the reaction HCOOH* → HCO* + OH* on Mo(110) precovered with 2.3 acac per nm², 1.75 nm² cell, acac: acetylacetonate / rev-vdW-DF2 (remark: the layer has a lower arrangement that the search missed) / d(C–O) at the transition state for the bond being cleaved: 1.78 Å / magnitude of the imaginary vibrational wavenumber at the saddle point, slab kept rigid: 364 cm⁻¹ / total net Bader charge of the adsorbed species in the TS geometry: -1.08 e / ZPE(TS) − ZPE(reactant state): -0.07 eV
the reaction CHOH* → CH* + OH* on Al-terminated Ni2Al3(10-11) / rev-vdW-DF2 / d(C–O) at the transition state for the bond being cleaved: 1.90 Å / magnitude of the imaginary vibrational wavenumber at the saddle point, slab kept rigid: 349 cm⁻¹ / total net Bader charge of the adsorbed species in the TS geometry: -1.79 e / ZPE(TS) − ZPE(reactant state): -0.07 eV